Y6FeBi2 (P-62m)
functional: r²SCAN+rVV10
formation energy: -0.51 eV atom⁻¹

BeCN<sub>2</sub> (P4<sub>2</sub>/mmc)
functional: hybrid DFT (HSE06)
formation energy: -0.38 eV atom⁻¹

MnTiO<sub>4</sub> (C2/m)
functional: r²SCAN+U
formation energy: -2.52 eV atom⁻¹

K<sub>2</sub>NaCrAs<sub>2</sub> (C2/m)
functional: DFT (r2SCAN)
formation energy: -0.45 eV atom⁻¹

KFeCl<sub>4</sub> (P1)
functional: r²SCAN+U+rVV10
formation energy: -1.47 eV atom⁻¹

K<sub>5</sub>AgO<sub>2</sub>I<sub>2</sub> (Pbam)
functional: DFT (r2SCAN)
formation energy: -1.36 eV atom⁻¹

PdRh<sub>2</sub>TiTe<sub>6</sub> (P-31c), no spin
functional: DFT (r2SCAN)
formation energy: -0.51 eV atom⁻¹

Ca<sub>3</sub>Bi (Pm-3m)
functional: DFT (PBE)
formation energy: -0.47 eV atom⁻¹

Ga<sub>4</sub>B<sub>9</sub>N<sub>9</sub>S<sub>4</sub> (P3m1)
functional: r²SCAN+rVV10
formation energy: -1.20 eV atom⁻¹

Se<sub>4</sub>SCl<sub>2</sub> (P1)
functional: r²SCAN+rVV10
formation energy: -0.13 eV atom⁻¹

LiI (P63/mmc)
functional: DFT (r2SCAN)
formation energy: -1.36 eV atom⁻¹
expt.: LiI (NaCl type, Fm-3m): formation enthalpy = -64.6 kcal/mol (298 K)

UO<sub>3</sub> (P2/m)
functional: DFT (r2SCAN)
formation energy: -3.20 eV atom⁻¹
expt.: UO3 (γ): formation enthalpy = -1223.8 kJ/mol (298.15 K)